InGaZnO4 (space group P2/m), Si–vacancy defect pair (Si_Ga–V_O), row-ordered Ga/Zn, charge state +1, C1 symmetry (close to Cs) by RPBE at r²SCAN's lattice → mean separation of the defect's silicon atom from 4 neighbouring oxygen atoms 1.650 angstrom